Simulation summary

| formula | space group | functional | remark | result |
|---|---|---|---|---|
| In$_{2}$GeTe | I-42d, #122 | HSE06 + SOC | - | undoped carriers of each sign (300 K) 7.5e+14 per cm³; undoped carriers of each sign (600 K) 1e+17 per cm³; undoped carriers of each sign (900 K) 7.2e+17 per cm³ |
| TeSe$_{2}$ | C2, #5 | HSE06 + SOC | - | undoped carriers of each sign (600 K) 1.3e+15 per cm³; undoped carriers of each sign (900 K) 1e+17 per cm³ |
| Cu$_{2}$BeSiSe$_{4}$ | I-42m, #121 | r2SCAN + SOC | The undoped crystal's own electrons and holes change the coefficient by 10 μV/K or more up to 10¹⁸ per cm³ at 900 K, and the second set's often at heavier doping and lower temperature too. Those values hang on the gap, and on giving electrons and holes the same relaxation time. r2SCAN usually makes a gap too narrow. HSE06 gives these bands a gap of 1.63 eV | undoped carriers of each sign (600 K) 5.7e+15 per cm³; undoped carriers of each sign (900 K) 3e+17 per cm³ |
| InAsTe$_{3}$ | P2$_{1}$/m, #11 | r2SCAN + SOC | The undoped crystal's own electrons and holes change the coefficient by 10 μV/K or more up to 10²⁰ per cm³ at 300 K, up to 10²¹ at 600 K and up to 10²¹ at 900 K, and the second set's often at heavier doping and lower temperature too. Those values, of which some even have their sign reversed, hang on the overlap, and on giving electrons and holes the same relaxation time. r2SCAN can close a real gap. HSE06 gives these bands a gap of 0.09 eV | undoped carriers of each sign (300 K) 2.2e+19 per cm³; undoped carriers of each sign (600 K) 5.1e+19 per cm³; undoped carriers of each sign (900 K) 1.1e+20 per cm³ |
| cobaltite (cobalt sulfarsenide) | - | r2SCAN + SOC | The undoped crystal's own electrons and holes change the coefficient by 10 μV/K or more up to 10¹⁸ per cm³ at 900 K, and the second set's often at heavier doping and lower temperature too. Those values hang on the gap, and on giving electrons and holes the same relaxation time. r2SCAN usually makes a gap too narrow. HSE06 gives these bands a gap of 1.73 eV | undoped carriers of each sign (600 K) 1.2e+16 per cm³; undoped carriers of each sign (900 K) 9.1e+17 per cm³ |
| BiScSe$_{3}$ | R3m, #160 | HSE06 + SOC | - | undoped carriers of each sign (300 K) 3.4e+13 per cm³; undoped carriers of each sign (600 K) 4.8e+16 per cm³; undoped carriers of each sign (900 K) 7.6e+17 per cm³ |
| HgGa$_{4}$As$_{4}$Se | R3m, #160 | r2SCAN + SOC | The undoped crystal's own electrons and holes change the coefficient by 10 μV/K or more up to 10¹⁸ per cm³ at 600 K and up to 10¹⁹ at 900 K, and the second set's often at heavier doping and lower temperature too. Those values, of which some even have their sign reversed, hang on the gap, and on giving electrons and holes the same relaxation time. r2SCAN usually makes a gap too narrow. HSE06 gives these bands a gap of 0.90 eV | undoped carriers of each sign (300 K) 1.2e+14 per cm³; undoped carriers of each sign (600 K) 4.8e+16 per cm³; undoped carriers of each sign (900 K) 5e+17 per cm³ |
| Hf2TiS6 | C2/m | r2SCAN + SOC | The undoped crystal's own electrons and holes change the coefficient by 10 μV/K or more up to 10¹⁸ per cm³ at 600 K and up to 10¹⁹ at 900 K, and the second set's often at heavier doping and lower temperature too. Those values hang on the gap, and on giving electrons and holes the same relaxation time. r2SCAN usually makes a gap too narrow. HSE06 gives these bands a gap of 1.28 eV | undoped carriers of each sign (600 K) 2.9e+17 per cm³; undoped carriers of each sign (900 K) 5.1e+18 per cm³ |
| Cu$_{2}$In$_{2}$SiS$_{6}$ | Cc, #9 | HSE06 + SOC | - | undoped carriers of each sign (900 K) 2.1e+15 per cm³ |
| guanajuatite (bismuth selenide) | - | r2SCAN + SOC | The undoped crystal's own electrons and holes change the coefficient by 10 μV/K or more up to 10¹⁸ per cm³ at 600 K and up to 10¹⁹ at 900 K, and the second set's often at heavier doping and lower temperature too. Those values, of which some even have their sign reversed, hang on the gap, and on giving electrons and holes the same relaxation time. r2SCAN usually makes a gap too narrow. HSE06 gives these bands a gap of 0.99 eV | undoped carriers of each sign (600 K) 8.2e+16 per cm³; undoped carriers of each sign (900 K) 2.1e+18 per cm³ |
| In$_{2}$TeSe$_{2}$ | C2/m, #12 | r2SCAN + SOC | The undoped crystal's own electrons and holes change the coefficient by 10 μV/K or more up to 10¹⁸ per cm³ at 600 K and up to 10¹⁹ at 900 K, and the second set's often at heavier doping and lower temperature too. Those values, of which some even have their sign reversed, hang on the gap, and on giving electrons and holes the same relaxation time. r2SCAN usually makes a gap too narrow. HSE06 gives these bands a gap of 0.91 eV | undoped carriers of each sign (600 K) 9.7e+16 per cm³; undoped carriers of each sign (900 K) 2e+18 per cm³ |
| SrRh$_{2}$B$_{2}$ | Fddd, #70 | r2SCAN + SOC | The undoped crystal's own electrons and holes change the coefficient by 10 μV/K or more up to 10²¹ per cm³ at 300 K, up to 10²¹ at 600 K and up to 10²¹ at 900 K, and the second set's often at heavier doping and lower temperature too. Those values hang on the overlap, and on giving electrons and holes the same relaxation time. r2SCAN can close a real gap. HSE06 gives these bands no gap | undoped carriers of each sign (300 K) 7.6e+20 per cm³; undoped carriers of each sign (600 K) 8.5e+20 per cm³; undoped carriers of each sign (900 K) 1e+21 per cm³ |
| ZrP2S6 | P42/m | r2SCAN + SOC | - | undoped carriers of each sign (900 K) 1.6e+15 per cm³ |
| NiSi$_{3}$P$_{4}$ | I-42m, #121 | HSE06 + SOC | - | undoped carriers of each sign (600 K) 2.1e+16 per cm³; undoped carriers of each sign (900 K) 8.1e+17 per cm³ |
| ordered Mg$_{0.5}$Hg$_{0.5}$Te | Pmn2$_{1}$, #31 | r2SCAN + SOC | The undoped crystal's own electrons and holes change the coefficient by 10 μV/K or more up to 10¹⁸ per cm³ at 900 K, and the second set's often at heavier doping and lower temperature too. Those values hang on the gap, and on giving electrons and holes the same relaxation time. r2SCAN usually makes a gap too narrow. HSE06 gives these bands a gap of 1.14 eV | undoped carriers of each sign (600 K) 4e+15 per cm³; undoped carriers of each sign (900 K) 1.3e+17 per cm³ |
| Sr$_{5}$Mo$_{2}$N$_{7}$ | P-1, #2 | r2SCAN + SOC | The undoped crystal's own electrons and holes change the coefficient by 10 μV/K or more up to 10¹⁸ per cm³ at 900 K, and the second set's often at heavier doping and lower temperature too. Those values hang on the gap, and on giving electrons and holes the same relaxation time. r2SCAN usually makes a gap too narrow. HSE06 gives these bands a gap of 2.09 eV; The holes are so heavy that they may hop rather than move in bands, which the calculation assumes | undoped carriers of each sign (900 K) 1e+17 per cm³ |